Computed values

crystal  case  functional  remark  result
SiCl4 adsorbed on bare Ge(100), with buckled dimers (p(2×2))  coverage 0.78 per nm², intact  r2SCAN+rVV10  at best metastable, as a reacted form is lower in r2SCAN+rVV10  shortest non-bonded adsorbate Cl to surface Ge distance 3.37 Å; largest change in d(Si–Cl) from the free to the adsorbed molecule 0.010 Å
gas-phase dissociative ionization e⁻ + AlCpCl2 → AlCpCl + Cl⁺ + 2 e⁻  -  CCSD(T)//ωB97X-D3(BJ)  not checked against measurements  thermodynamic threshold (T = 0 K) 17.74 eV
single Cu_ad on Mo(110) + 0.5 ML O (2×1 adlayer in 3-fold hollows)  -  rev-vdW-DF2  the same calculation in r2SCAN+rVV10 missed its lab check on barriers  minimum activation energy for surface diffusion by hopping 0.304 eV; adatom migration barrier for hopping in the second most favorable direction 1.292 eV
gaseous WBr3⁺  triplet, cation of: tungsten tribromide  ωB97X-D3(BJ)  a ground state's spin is unsure  harmonic wave number ν̃ of vibration 1 of 6 in order of increasing energy 31 cm-1; harmonic wave number ν̃ of vibration 2 of 6 in order of increasing energy 36 cm-1; harmonic wave number ν̃ of vibration 3 of 6 in order of increasing energy 71 cm-1; harmonic wave number ν̃ of vibration 4 of 6 in order of increasing energy 291 cm-1; harmonic wave number ν̃ of vibration 5 of 6 in order of increasing energy 327 cm-1; harmonic wave number ν̃ of vibration 6 of 6 in order of increasing energy 345 cm-1